DFT results

r2SCAN+rVV10 on r2SCAN geometries gives (100) cleavage through a layer of interstitial B in Mo in Im-3m (Γ_B = 2.52 nm⁻² (1 per 4 primitive 2D cells), cell charge q = 0, cleaved between atomic planes spaced by 1.58 Å) (remark: not checked against measurements; r2SCAN probably overstates the clean faces' magnetism) a change in unrelaxed cleavage energy per B atom with respect to the pristine crystal of -1.74 eV, a critical stress σc for rigid cleavage, estimated at the r²SCAN peak-stress opening of 41.9 GPa and a relative shift of the maximum traction from the pure-crystal value, estimated at the opening of maximum traction in r2SCAN of -6.0 %.
DD-r2SCAN gives an Y-for-In substitution in bixbyite In2O3 (In site with O coordination number 6 and average bond distance 2.19 Å, supercell moment 1 μB for charge +1, 0 μB for charge 0) (remark: the host itself traps this carrier about as well) a transition level ε(+/0) measured from the VBM of 0.62 eV and a transition level ε(+/0) measured down from the CBM of 2.90 eV.